First-principles data

## ligand exchange reaction [V(H₂O)₆]³⁺ + C₂H₄NO₂⁻ → [V(C₂H₅NO₂)(OH)(H₂O)₄]²⁺ + H₂O in water, ligand, in any protonation state: glycinate
r2SCAN-D4/SMD//B3LYP-D4 with 12 explicit outer waters results
remark: the same calculation in ωB97M-V/SMD missed its lab check; the method's mean absolute error on like measurements is 2.9 log units
log10 of the binding constant at 25 °C: 9.7

## transition state for the gas-phase addition reaction WOF₄ + Si₂H₆ → W(SiH₃O)(SiH₃)F₄, via the spin-singlet route
ωB97X-V results
Si-Si distance (breaking bond): 2.62 Å
Si-Si Mayer bond order (breaking bond): 0.61
W-Si distance (forming bond): 2.90 Å
W-Si Mayer bond order (forming bond): 0.42
Si-O distance (forming bond): 2.08 Å
Si-O Mayer bond order (forming bond): 0.41

## oxidative attack of aqueous H₂O₂, accompanied by the F⁻ ion, on the Ge–Si bond of the SiGe model cluster GeH₃-SiH₃, nonconcerted oxidation, 3 additional explicit H₂O, 1 M preformed etchant complex
LC-ωPBE-D3(BJ)/SMD//B3LYP-D4 results
remark: this method missed its lab check
Gibbs energy of the reactant complex relative to the separated reactants (25 °C): 23.1 kJ/mol
Gibbs energy of the first transition state relative to the separated reactants (Si-F forms, 25 °C): 55.5 kJ/mol
Gibbs energy of the first intermediate relative to the separated reactants (with the bond whole, 25 °C): 50.6 kJ/mol
Gibbs energy of the second intermediate relative to the separated reactants (with the bond broken and nothing in its place, 25 °C): 76.4 kJ/mol
Gibbs energy of the third intermediate relative to the separated reactants (with the bond broken and nothing in its place, 25 °C): 73.6 kJ/mol
Gibbs energy of the fourth transition state relative to the separated reactants (Ge-O forms and O-O breaks, 25 °C): 135.8 kJ/mol

## HfN [Fm3̄m], Fe solute, chemical-potential range limited by precipitation of the pure elements or by vacancies forming spontaneously, without other compounds as competing phases
optB86b-vdW on r2SCAN geometries results
remark: not checked against measurements
equilibrium activation energy of diffusion as an interstitial, from its most stable site (Hf-rich): 4.53 eV
equilibrium activation energy of diffusion as an interstitial, from its most stable site (N-rich): 5.86 eV

## the aqueous oxidation of the Si-Si bond of Si(AsH2)(SiH3)(OH)-SiH3 (a cluster model of silicon with arsenic) by H2O2, 3 further explicit waters, etchant at 1 mol/L, multistep oxidation
ωB97M-V/SMD//B3LYP-D4 results
remark: this method missed its lab check
Gibbs energy of the first intermediate relative to the separated reactants (adduct, 25 °C): 81.7 kJ/mol
Gibbs energy of the second intermediate relative to the separated reactants (adduct, 25 °C): 74.5 kJ/mol
Gibbs energy of the third transition state relative to the separated reactants (Si-O forms, Si-Si breaks, O-O breaks and 3 H transfers, 25 °C): 93.0 kJ/mol

## a free-standing (010) film of 2 cation layers cut from polar orthorhombic (Pca21) Hf0.5Zr0.5O2, polar axis c, Hf and Zr in alternate planes, with 2 H2O taken up on each face per 27 Å² cell
PBEsol on r2SCAN+rVV10 geometries results
remark: the same calculation in r2SCAN+rVV10 missed its lab check
surface energy (mean of both faces, relative to the crystal and free H2O at 0 K): -0.17 J/m2

## H-terminated Ge(111) (one H per surface Ge atom), etch step (*Ge)SiH(OH)2 + HCl(g) → *GeH + SiHCl(OH)2(g) (HCl breaking the last Si-Ge back bond), 1.25 nm² surface cell
HSE06-D3(BJ)//r2SCAN+rVV10 with a ωB97M-V cluster correction results
remark: r2SCAN+rVV10 missed its lab check on barriers
activation barrier (from the adsorbed state): 1.40 eV
transition-state energy (relative to the separated reactants): 1.09 eV
reverse barrier (from the adsorbed products): 2.05 eV

## Si-site Mn at the (113) twin boundary in the C54 phase of TiSi₂, one solute per 0.72 nm² of boundary, lattice parameters ordered a < b < c
RPBE results
remark: not checked against measurements; the fracture surfaces are metastable; may depend strongly on the coverage
Rice-Wang change in the work of separation per solute atom (negative if embrittling) (solute left where the cleavage finds it): 0.87 eV

## β-Ga2O3 (C2/m) with V on 1.67% of the Ga sites (6.3×10²⁰ cm⁻³), periodic array of neutral dopants, site beside 6 O, at the undoped r2SCAN lattice, no spin-orbit coupling
r²SCAN results
remark: not checked against measurements
calculated mean energy of the second-lowest majority-spin impurity band in the gap (above the valence band edge): 2.28 eV
calculated bottom of the second-lowest majority-spin impurity band in the gap (above the valence band edge): 2.28 eV
calculated top of the second-lowest majority-spin impurity band in the gap (above the valence band edge): 2.28 eV
filling of the second-lowest majority-spin impurity band in the gap: 100 %
share on V of the second-lowest majority-spin impurity band in the gap: 85 %
share on V's neighbors of the second-lowest majority-spin impurity band in the gap: 9 %

## gaseous SnCl3(hfac), name: trichloro(hexafluoroacetylacetonato)tin
ωB97M-V//ωB97X-D3(BJ) results
change in the cation's energy on relaxing from the neutral's geometry: -0.72 eV
change in the anion's energy on relaxing from the neutral's geometry: -0.67 eV

## In-Ga-Zn oxide (amorphous, 1:2:1 metal atomic ratio), In atom (bonded to 6 O at 2.18 to 2.28 Å), pristine structure from quench run 6
LAK on r2SCAN geometries results
remark: such values missed their lab check, which had only other elements; a learned potential made the glass
quadrupole coupling C_Q of ¹¹⁵In: 148 MHz

## B3 AlAs, pair made of oxygen incorporated on the arsenic sublattice and beryllium incorporated on the aluminum sublattice, charge 0, C3v symmetry, local vibrational mode: the 2nd highest of 7, 2-fold degenerate
RPBE at r2SCAN's lattice results
harmonic wavenumber (64-site cell, one k-point): 460 cm-1

## cleavage of Ge–O in Ge(GeH₃)₃–OGeH₃ by HF (aq.), native Ge oxide cluster model, 3 extra explicit H2O, [etchant] = 1 M, associative pathway
PBE0-D3(BJ)/SMD//B3LYP-D4 results
remark: this method missed its lab check; rough, as its top isn't a saddle
Gibbs energy barrier at 25 °C (largest rise from the reactants or any minimum reached first): 73.1 kJ/mol
log10 of the Eyring rate per bond in s⁻¹ (25 °C, 1 mol/L of etchant): 0.0

## amorphous Ga-Zn oxide (Ga:Zn = 5:1), O atom (bonded to 3 Ga and 1 Zn; 3.83 Å from the defect) at interstitial H (charge +1; as a hydroxyl; nearest metals Ga at 2.5 Å, Ga at 2.6 Å, Ga at 3.1 Å, Ga at 3.4 Å and Ga at 3.5 Å)
r²SCAN results
remark: such values missed their lab check; a learned potential made the glass
quadrupole coupling C_Q of ¹⁷O: 3.79 MHz
field-gradient asymmetry η: 0.56

## H interstitial defect in a low-density amorphous InGaZnO₄ network (4.75 g cm⁻³), 168-atom cell, configuration 6
DD-PBE0 + transition-state theory with r2SCAN prefactors results
remark: a learned potential made the glass; the activation energy is too high, to judge by measurements
log10 of the defect's diffusivity in cm²/s (at 100 °C, Fermi level at the conduction band minimum, with trapping at charge -1): -31.6
log10 of the defect's diffusivity in cm²/s (at 200 °C, Fermi level at the conduction band minimum, with trapping at charge -1): -25.2
log10 of the defect's diffusivity in cm²/s (at 300 °C, Fermi level at the conduction band minimum, with trapping at charge -1): -21.1

## bilayer of H-MoSeTe (Se-Mo-Te from the bottom) on H-MoSeTe (Te-Mo-Se from the bottom) in AbA BaB stacking, anion positions in capital letters, lowest atomic plane first
optB86b-vdW results
remark: not checked against measurements
interlayer shear mode of rigid layers: 15.5 cm-1
interlayer breathing mode of rigid layers: 29.1 cm-1

## In-Ga-Zn oxide (amorphous, 1:4:1 metal atomic ratio), Ga atom (bonded to 5 O; 3.86 Å from the defect) at an O vacancy holding one H (charge +1; as H on metal; the missing O was bonded to 1 In and 3 Ga; nearest metals Ga at 1.9 Å, Ga at 2.1 Å, Ga at 2.5 Å, In at 2.5 Å and Ga at 3.2 Å)
HSE06 on r2SCAN geometries results
remark: such values missed their lab check; a learned potential made the glass
quadrupole coupling C_Q of ⁷¹Ga: -18.8 MHz

## polar Pca2₁ phase of HfO₂ with 12.5 cat.% Ti, uniform cation-plane-crossing switching path through Pbcm (oxygen crosses), (001) film, ε_biax = 0%, one quasirandom Hf₂₈Ti₄O₆₄ cell
r2SCAN+rVV10 results
remark: this method missed its lab check; real films switch at far lower fields
intrinsic coercive field from the path's steepest slope (forward): 15.5 MV/cm
intrinsic coercive field from the path's steepest slope (backward): 15.5 MV/cm

## wurtzite GaN [P63mc], Zn on Ga's site next to interstitial Be, charge +1, Cs symmetry, local vibrational mode: the 3rd highest of 7, in a phonon gap
PBEsol at r2SCAN's lattice results
remark: its lab check passed, but had no case like this
harmonic wavenumber: 493 cm-1

## the gas-phase protolysis GaF3 + (CH3)3CNH2 → Ga((CH3)3CNH)F2 + HF
collision-limit rate theory on ωB97M-V//ωB97X-D3(BJ) results
remark: this method missed its lab check on rates; no saddle was found, and the real rate may be far lower; the pair may be trapped as a complex
log10 of an upper bound on the rate constant in cm³ molecule⁻¹ s⁻¹ (100 °C, high-pressure limit): -12.5
log10 of an upper bound on the rate constant in cm³ molecule⁻¹ s⁻¹ (200 °C, high-pressure limit): -11.9
log10 of an upper bound on the rate constant in cm³ molecule⁻¹ s⁻¹ (300 °C, high-pressure limit): -11.6
log10 of an upper bound on the rate constant in cm³ molecule⁻¹ s⁻¹ (400 °C, high-pressure limit): -11.3

## (001) facet of monoclinic HfO₂ hydroxylated to 7.6 bridging OH sites per nm², band of the O-H stretch of hydrogen-bonded OH bonded to two Hf (the higher in wavenumber of 2 such; one mode per cell) at the reacting site after the step O-H* + O-HfCl3* → (O)2HfCl2* + HCl (earlier: HfCl4 binds at O-H and loses Cl as HCl; one surface proton had also moved), cell area 1.1 nm²
PBEsol results
remark: such values missed their lab check in r2SCAN+rVV10; the product may have lower forms
harmonic wavenumber: 3027 cm-1

## bare (111)-oriented palladium surface, C atom (bonded to H and 2 C, and to 2 Pd of the surface) of intact adsorbed Ru(EtCp)2, 0.95 nm⁻² coverage
r2SCAN ΔSCF on r2SCAN+rVV10 geometries results
remark: not checked against measurements; partly dissociated, with a bond stretched by over 18%
core-level C 1s binding-energy shift (relative to C bonded to H, 2 C and Ru in gaseous Ru(EtCp)2, 1.43, 1.43 and 2.18 Å from its heavy neighbours, after adding the adsorbate-free surface's work function): -0.41 eV
initial-state part of the C 1s shift (relative to C bonded to H, 2 C and Ru in gaseous Ru(EtCp)2, 1.43, 1.43 and 2.18 Å from its heavy neighbours, after adding the adsorbate-free surface's work function): 2.18 eV
final-state (screening) part of the C 1s shift (relative to C bonded to H, 2 C and Ru in gaseous Ru(EtCp)2, 1.43, 1.43 and 2.18 Å from its heavy neighbours, after adding the adsorbate-free surface's work function): -2.59 eV

## gas-phase dissociative electron attachment e⁻ + NbHEt4 → NbHEt3 + C2H5⁻
PBE0-D3(BJ)//ωB97X-D3(BJ) results
remark: not checked against measurements
thermochemical threshold energy at 0 K: 2.23 eV

## AlCpI adsorbed on Al/Cu-terminated η2-CuAl(001) (axes b < c < a)
optB88-vdW//rev-vdW-DF2 results
remark: the same calculation in rev-vdW-DF2 missed its lab check; an adsorbate has partly split
formation energy (against Al(s), CH4(g), HI(g) and H2(g)): 3.26 eV

## amorphous indium zinc oxide with an atomic In:Zn ratio of 5:1, In atom (bonded to 5 O at 2.05 to 2.42 Å), pristine structure from quench run 7
r2SCAN with semicore states results
remark: such values missed their lab check, which had only other elements; a learned potential made the glass
quadrupole coupling C_Q of ¹¹⁵In: -254 MHz

## hydrolysis of the Si–O bond in the SiO₂ cluster model SiF₃-OSi(OH)₃ by H2O in aqueous solution, no further explicit solvent waters, etchant at 1 M, associative pathway
DLPNO-CCSD(T)/CBS//B3LYP-D4 plus ωB97M-V/SMD solvation results
remark: this method missed its lab check; the change with temperature is unreliable
log10 of the Eyring rate per bond in s⁻¹ (80 °C, in pure water): -7.0
log10 of the Eyring rate per bond in s⁻¹ (160 °C, in pure water): -4.2

## reactant complex for gas-phase oxidative addition of HF to PtCl₂(CO)₂ to give PtHCl₂F(CO)₂, total electron spin 0
PW6B95-D3(BJ)//ωB97X-D3(BJ) results
remark: not checked against measurements
enthalpy at 298 K relative to the separated reactants: -24.0 kJ/mol

## Nb3Al [Pm-3n], free-standing 0.98 nm thick (100) film, 7 atomic layers, both faces Al/Nb-terminated
RPBE on rescaled r2SCAN geometries results
remark: not checked against measurements
excess energy over the bulk crystal (0 K, surplus atoms referred to Al metal): 0.399 eV/atom
excess energy per nominal surface area (0 K, surplus atoms referred to Al metal): 1.75 J/m²

## shorted metal-ferroelectric-metal structure of Pca2_1 ZrO₂(001) with Ti-terminated TiN(111) as top and bottom electrodes, 8 cation planes thick, rock-salt TiN strained to fit the film, abrupt single-domain model, polarization counted from cubic fluorite, with 1/2 O removed for each outermost cation at its top interface
PBEsol on r2SCAN+rVV10 geometries results
remark: not checked against measurements; a band edge is near the Fermi level in r2SCAN+rVV10, so carriers may spill into the film; electrons in the film probably pin an interface's barrier
difference between the polarities in the two interfaces' mean electron barrier (polarized up minus down): -0.13 eV

## In-Ga-Zn oxide (amorphous, 4:2:3 metal atomic ratio), Zn atom (bonded to 4 O; 3.39 Å from the defect) at an O vacancy with one H 2.7 Å away (charge -1; as H on metal; the missing O was bonded to 1 In, 1 Ga and 1 Zn; the metals nearest to the vacant site are Zn at 1.8 Å, In at 1.8 Å, In at 2.8 Å, In at 2.9 Å and Ga at 3.1 Å)
r²SCAN results
remark: not checked against measurements; a learned potential made the glass; metals trap two of the electrons, and in HSE06 such forms are almost never as stable as charge +1; without the cell's charged background, about 0.2 eV higher per unit of positive charge; with the core hole its sign may differ
initial-state Zn 1s binding-energy shift (relative to its element's mean in the defect-free film): -0.18 eV
initial-state Zn 1s binding-energy shift (relative to the same atom without the defect): -0.13 eV

## β-Si3N4(0001) with 6.0 NH2 and 6.0 NH per nm², C atom (in C4H12N2Si; bonded to 3 H and N; one of 3 alike) of the adsorbed product of the step N-SiH(NMe2)2* + H → N-SiH(NMe2)(NMeCH2)* + H2 (earlier: SiH(NMe2)3 binds at N-H and loses NMe2 as HNMe2), coverage 0.67 per nm²
r2SCAN ΔSCF on r2SCAN+rVV10 geometries results
remark: its lab check passed, but had no case like this; the product may have lower forms
core-level C 1s binding energy (from the vacuum level of the adsorbate-free surface, calibrated to one measured line): 290.12 eV

## a shorted capacitor of tetragonal (P4mm) KNbO3 (001) between VN(001) electrodes, 17 cation planes thick, ending in KO, rock-salt VN strained to fit the film, started as one domain, polarity named as it started
RPBE on r2SCAN+rVV10 geometries results
remark: the same calculation in HSE06 missed its lab check; the film split into two opposed domains, so its polarization and field are only means; carriers spilled into the film in r2SCAN+rVV10, so barriers and fields reflect a pinned band edge, not the interface; rough, as the potential in the film isn't linear
electron barrier (interface that the polarization points away from): -0.53 eV
electron barrier (interface that the polarization points toward): -0.56 eV
hole barrier (interface that the polarization points away from): 2.13 eV
hole barrier (interface that the polarization points toward): 2.15 eV